Calculated properties

Task: estimate the r2SCAN-D4//ωB97X-D3(BJ) result for the gas-phase ion-pair formation e⁻ + MoCl3(NCMe)2 → MoCl3(NCMe)⁻ (rearranged) + MeCN⁺ + e⁻ (NCMe: acetonitrile) (remark: not checked against measurements).
Answer: thermochemical threshold at 0 K 10.21 eV